First-principles data

| Compound | Space group | Case | Theory | Remark | Result |
|---|---|---|---|---|---|
| bare (001) surface of monoclinic HfO₂ | - | surface Hf atom (bonded to 6 O, and to O of the adsorbate; 1.2 Å below the adsorbate-free surface's top heavy atom) beside intact adsorbed CO2, coverage 0.95 × 10¹⁴ cm⁻² | r²SCAN on r²SCAN+rVV10 geometries | the surface is metastable, as it has a lower form | initial-state Bader charge of Hf (no core hole) 2.63 e; Bader charge on core-ionised Hf, counting the hole's positive charge 2.78 e |
| (SH + H)/Ge(100)-(2×1) (one pair per dimer, all SH on one side of the row) | - | Hf atom (in Cl3Hf; bonded to 3 Cl, and to 2 S of the surface) of the adsorbed product of the step S-H* + HfCl4 → S-HfCl3* + HCl, coverage 0.78 × 10¹⁴ cm⁻² | r²SCAN on r²SCAN+rVV10 geometries | the product may have lower forms | initial-state Bader charge of Hf (no core hole) 2.26 e |
| HfZrO4 | Pc | C on O's site next to W on Hf's site, polar orthorhombic phase, Hf and Zr in alternate (001) planes, charge -2, on the O site with 2 Hf at 2.13 to 2.25 Å and 2 Zr at 2.13 to 2.26 Å, atom: Hf with 6 O at 2.08 to 2.21 Å and 1 C at 2.25 Å, 2.2 Å from the defect | r2SCAN | - | ground-state partial charge on hafnium from Bader analysis 2.55 e; defect-induced change in the Bader charge on hafnium -0.11 e |
| bare Co(0001) | - | Hf atom (bonded to 4 F, and to 2 Co of the surface) of intact adsorbed HfF4, coverage 1.19 per nm² | r²SCAN on r²SCAN+rVV10 geometries | - | initial-state Bader charge of Hf (no core hole) 2.55 e; Bader charge on core-ionised Hf, counting the hole's positive charge 2.41 e; m_spin at the Hf site (ground state) -0.08 Bohr magnetons; site-resolved Hf spin moment after core-hole creation -0.14 Bohr magnetons; Bader electron gain ΔN of the adsorbate in response to core ionization (overestimates the transferred charge) 0.93 |
| amorphous InGaZnO₄ surface with OH at an areal density of 6.9 nm⁻² | - | Hf atom (in C6H17HfN2O; bonded to O and 2 N, and to 3 O of the surface) of the adsorbed product of the step O-Hf(NEtMe)3* + H2O → O-Hf(NEtMe)2(OH)* + HNEtMe (earlier: Hf(NEtMe)4 binds at O-H and loses NEtMe as HNEtMe), coverage 0.86 × 10¹⁴ cm⁻² | r²SCAN on r²SCAN+rVV10 geometries | one small patch, and a learned potential made the glass; the surface is metastable, as it has a lower form; the product may have lower forms | initial-state Bader charge of Hf (no core hole) 2.57 e; Bader charge on core-ionised Hf, counting the hole's positive charge 2.66 e; Bader electron gain ΔN of the adsorbate in response to core ionization (overestimates the transferred charge) 0.35 |
| hydroxylated (0001) surface of hexagonal La₂O₃ with 10.0 OH groups per nm² | - | Hf atom (in C6H17HfN2O; bonded to 2 N and O, and to 3 O of the surface) of the adsorbed product of the step O-Hf(NEtMe)3* + H2O → O-Hf(NEtMe)2(OH)* + HNEtMe (earlier: Hf(NEtMe)4 binds at O-H and loses NEtMe as HNEtMe), coverage 0.83 × 10¹⁴ cm⁻² | r²SCAN on r²SCAN+rVV10 geometries | one of several forms of this termination; the surface is metastable, as it has a lower form; the product may have lower forms; a little less sure, as it converged slowly | Bader charge on core-ionised Hf, counting the hole's positive charge 2.59 e; Bader electron gain ΔN of the adsorbate in response to core ionization (overestimates the transferred charge) 0.37 |
| TiN(001)/monoclinic HfO₂(010)/TiN(001) capacitor | - | Hf atom (bonded to 6 O at 1.97 to 2.48 Å and 1 N at 2.54 Å; bonded to the added O; 2.6 Å into the monoclinic HfO2(010) from the electrode's outer plane) at interstitial O (4.1 Å into the monoclinic HfO2(010) from the electrode's outer plane) in a stack | r2SCAN | one small model of the interface; the stack has a lower, rebuilt form; includes a wider rearrangement of the stack; atoms move off their sites | ground-state atoms-in-molecules (AIM) charge on Hf 2.65 e; core-hole-induced increase in on-site electron occupation for bands within about 1 eV of EF 0.37 |
| C-type Y₂O₃ | - | hafnium–calcium complex (Hf_{Y}–Ca_{Y}), charge 0, on the Y site with 6 O at 2.25 to 2.33 Å and the Y site with 6 O at 2.28 Å, atom: Hf with 6 O at 2.05 to 2.21 Å, part of the defect | r2SCAN | - | ground-state partial charge on hafnium from Bader analysis 2.60 e |
| rhombohedral LaAlO₃ | R3̄c | vacancy–hafnium complex (V_{La}–Hf_{Al}), charge -2, atom: Hf with 6 O at 1.97 to 2.07 Å, part of the defect | r2SCAN | - | ground-state partial charge on hafnium from Bader analysis 2.53 e |
| amorphous Ta₂O₅ surface with OH at an areal density of 4.7 nm⁻² | - | Hf atom (in C4H12HfN2; bonded to 2 N, and to 3 O of the surface) of the adsorbed product of the step O-H* + O-Hf(NMe2)3* → (O)2Hf(NMe2)2* + HNMe2 (earlier: Hf(NMe2)4 binds at O-H and loses NMe2 as HNMe2), coverage 0.79 × 10¹⁴ cm⁻² | r²SCAN on r²SCAN+rVV10 geometries | one small patch, and a learned potential made the glass; the surface is metastable, as it has a lower form; the product may have lower forms | initial-state Bader charge of Hf (no core hole) 2.46 e; Bader charge on core-ionised Hf, counting the hole's positive charge 2.53 e; Bader electron gain ΔN of the adsorbate in response to core ionization (overestimates the transferred charge) 0.38 |
| N3 Ta4 | I4/mmm | hafnium incorporated on the tantalum sublattice, ordered-vacancy NaCl-type structure, most stable of the symmetry-inequivalent sites | r2SCAN | - | partial charge on hafnium from Bader analysis 1.86 e; atomic magnetic moment of hafnium 0 Bohr magnetons; defect relaxation volume 2.1 Å3; shortest hafnium-nitrogen distance 2.21 Å |
| monoclinic ZrO₂ | - | oxygen–hafnium complex (Oᵢ–Hf_{Zr}), charge +2, atom: Hf with 7 O at 2.03 to 2.27 Å, part of the defect | r2SCAN | - | ground-state partial charge on hafnium from Bader analysis 2.65 e |